Computed values

| formula | symmetry | system | functional | remark | result |
|---|---|---|---|---|---|
| Fe6BSiGe | P-6 | - | PBEsol+SOC | - | net spin moment 1.36 Bohr magnetons per atom |
| ordered Sc0.2In0.8N | I4/m | - | MACE-MPA-0 (machine-learned potential) | - | ΔHf -0.16 eV per atom |
| ZrTeSe4 | P2/m | substitutional Hf impurity at the Zr site, 1 in 4 | rev-vdW-DF2 | - | energy at which optical absorption first reaches 10 per micrometre 1.248 eV; reflectance R at λ = 589 nm 50.47 %; real refractive index (589 nm) 4.072; 589 nm extinction coefficient 2.675; real refractive index (193 nm) 1.223; 193 nm extinction coefficient 1.655 |
| K2AgAuC4 | Pmmm | - | GGA-PBEsol | - | average volume per atom 24.4 Å^3/atom |
| perovskite cadmium metastannate | - | (100)-oriented surface, 11.2 Å film | r2SCAN+D3(BJ)-ATM | - | ionisation energy 6.67 eV |
| ordered CdS0.4Se0.6 | R3m | (11-20)-oriented surface, 4.2 Å film | GGA-PBEsol | - | surface energy per unit area 0.31 J/m^2 |
| MgPd2Zn | P4/mmm | neutral Mg vacancy, 32-atom cell | r²SCAN | - | mean radial shift ⟨Δr⟩ of the defect's first neighbours (negative if inward) -0.034 Å; largest host-atom relaxation distance 0.144 Å |
| Na2PdH6 | Fm-3m | - | GGA-PBEsol | - | CBM effective mass 0.41 m₀ |
| trinickel phosphide | - | (001) surface slab, about 10 Å thick, with Co for the outermost Ni | r²SCAN | - | net spin moment 0.23 Bohr magnetons per atom |
| Nb2CN | Cmc21 | (110)-oriented surface, 8.2 Å film | LDA | - | density of states N(E) averaged over approximately EF ± 0.2 eV 0.618 states/eV per atom |
| ordered Hf0.5Zr0.5NbN2 | P-6m2 | neutral N vacancy defect (next to 3 Nb and 3 Zr), 32-atom cell, from the pure elements | GGA-PBEsol | - | formation energy 3.19 eV |
| BaAsF | Cmcm | (001)-oriented surface, 10.8 Å film | HSE | doubtful: this k-mesh is coarse for a metal | electron work function 2.85 eV |
| titanium dichloride | Cm | - | PET-OMat-S+D3(BJ) (machine-learned potential) | - | average volume per atom 18.9 Å^3/atom |
| ordered Zr0.5Ti0.5As | P-3m1 | - | SevenNet-l3i5 (machine-learned potential) | - | lowest optical-branch frequency at the BZ center (negative for an imaginary mode) 83.35 cm-1 |
| NbRh | Pmma | (100)-oriented surface, 13.6 Å film | LDA | doubtful: it includes the strain energy of another functional's geometry | surface energy per unit area 2.61 J/m^2 |
| Ta6Ga5 | P63/mmc | neutral Ga vacancy defect (next to 8 Ta), 44-atom cell | HSE | - | density of states N(E) averaged over approximately EF ± 0.4 eV 0.334 states/eV per atom |
| Au3Ag2In4 | P3m1 | neutral In-on-Au antisite (next to 4 Ag and 4 In), 36-atom cell | GGA-PBEsol | - | density of states N(E) averaged over approximately EF ± 0.4 eV 0.337 states/eV per atom |
| Cs2TiF4Cl2 | C2/m | (010)-oriented surface, 3.4 Å film | LDA | doubtful: it includes the strain energy of another functional's geometry | surface energy per unit area 0.21 J/m^2 |
| Ti2GaC | R-3m | (11-20)-oriented surface, 9.1 Å film | HSE | - | calculated E_gap 0.00 eV |
| LaRh6In5 | Cmmm | - | GGA-PBEsol | - | lowest optical-branch frequency at the BZ center (negative for an imaginary mode) 84.93 cm-1 |
| Ti3ZnAl2 | P4/mmm | (110)-oriented surface, 7.9 Å film | GGA-PBEsol | - | electron work function 4.02 eV |
| SrFe2ZrO6 | Pmn21 | (010)-oriented surface, 11.0 Å film | r²SCAN | not the ground state; doubtful | electron work function 3.90 eV |
| In3AlGaPAs4 | C2 | - | MACE-MPA-0 (machine-learned potential) | - | average volume per atom 26.5 Å^3/atom |
| Ta2Pd | Fmmm | substitutional Mo impurity at the Ta site, 1 in 18 | r2SCAN-L | - | density of states N(E) averaged over approximately EF ± 0.4 eV 0.741 states/eV per atom |
| Ir3Ni | P-6m2 | - | MACE-MPA-0 (machine-learned potential) | - | average volume per atom 13.7 Å^3/atom |
| YNi2GeP | I4mm | - | TASK | - | density of states N(E) averaged over approximately EF ± 0.4 eV 0.470 states/eV per atom |
| YBiO2F2 | P-4m2 | - | HSE | - | lattice parameter a 3.885 Å; length of lattice vector c 5.571 Å |
| Ag2NiAu | Cmmm | - | LDA | - | calculated E_gap 0.00 eV |
| WSSe | Pmma | freestanding sheet, 4 layers | r2SCAN+D3(BJ) | - | mean NN distance 2.443 Å; out-of-plane distance between the outermost atoms 22.60 Å; average interlayer distance d 6.410 Å |
| V3Pd2 | I4/mmm | neutral interstitial O, 25-atom cell | LDA | - | density of states N(E) averaged over approximately EF ± 0.4 eV 0.860 states/eV per atom |
| ScIn2Hf4N7 | C2/m | substitutional Ge impurity at the In site, 1 in 4 | r2SCAN+SOC | doubtful: it includes the strain energy of another functional's geometry | substitution energy E_sub 0.79 eV |
| iron tetraphosphide | - | (110) surface slab, about 9 Å thick, with Sb for the outermost P | mBEEF | - | EA 3.97 eV |